Compound, System, Method, Remark, Result
interstitial Ta in amorphous W50Si20N30, "inserted into the largest voids, then relaxed, average over sites", PBEsol on r2SCAN geometries, the same calculation in r2SCAN missed its lab check; a learned potential made the glass; other atoms move most in some hops; a lower path may be missing; some hops don't start from their lowest state; single hops understate the barrier to diffusion, min E_m (single hop) 2.57 eV
interstitial Zr in amorphous Ru50Zr50, "inserted into the largest voids, then relaxed, average over sites", RPBE on r2SCAN geometries, the same calculation in r2SCAN missed its lab check; a learned potential made the glass; other atoms move most in some hops; single hops understate the barrier to diffusion, min E_m (single hop) 1.09 eV
interstitial Pt in amorphous Ta75Si25, "inserted into the largest voids, then relaxed, average over sites", PBEsol on r2SCAN geometries, the same calculation in r2SCAN missed its lab check; a learned potential made the glass; single hops understate the barrier to diffusion, "min E_m (single hop) 0.91 eV; E_sol(TS) of the lowest-barrier hop, ref. bulk Pt 0.79 eV"
interstitial Li in amorphous Ta75Si25, "inserted into the largest voids, then relaxed, average over sites", PBEsol on r2SCAN geometries, the same calculation in r2SCAN missed its lab check; a learned potential made the glass; single hops understate the barrier to diffusion, "min E_m (single hop) 0.81 eV; E_sol(TS) of the lowest-barrier hop, ref. bulk Li 2.17 eV"
interstitial K in amorphous Mo2C, "inserted into the largest voids, then relaxed, average over sites", DFT (r2SCAN), this method missed its lab check; a learned potential made the glass; single hops understate the barrier to diffusion, "min E_m (single hop) 4.09 eV; E_sol(TS) of the lowest-barrier hop, ref. bulk K 8.26 eV"
an extra Sb atom in amorphous Ru50Ti50, "relaxed from the largest voids, mean over sites", RPBE on r2SCAN geometries, the same calculation in r2SCAN missed its lab check; a learned potential made the glass; single hops understate the barrier to diffusion, min E_m (single hop) 0.83 eV
interstitial Nb in amorphous NbN, "inserted into the largest voids, then relaxed, average over sites", DFT (r2SCAN), this method missed its lab check; a learned potential made the glass; the glass settled further at some sites; other atoms move most in some hops; single hops understate the barrier to diffusion, min E_m (single hop) 2.14 eV
interstitial Na in amorphous Ti38B25N37, "inserted into the largest voids, then relaxed, average over sites", RPBE on r2SCAN geometries, the same calculation in r2SCAN missed its lab check; a learned potential made the glass; other atoms move most in some hops; single hops understate the barrier to diffusion, "min E_m (single hop) 1.88 eV; E_sol(TS) of the lowest-barrier hop, ref. bulk Na 2.53 eV"
interstitial Nb in amorphous Ru72B28, "inserted into the largest voids, then relaxed, average over sites", RPBE on r2SCAN geometries, the same calculation in r2SCAN missed its lab check; a learned potential made the glass; other atoms move most in some hops; single hops understate the barrier to diffusion, min E_m (single hop) 2.29 eV
interstitial Re in amorphous W2C, "inserted into the largest voids, then relaxed, average over sites", RPBE on r2SCAN geometries, the same calculation in r2SCAN missed its lab check; a learned potential made the glass; the glass settled further at some sites; other atoms move most in some hops; single hops understate the barrier to diffusion, min E_m (single hop) 2.15 eV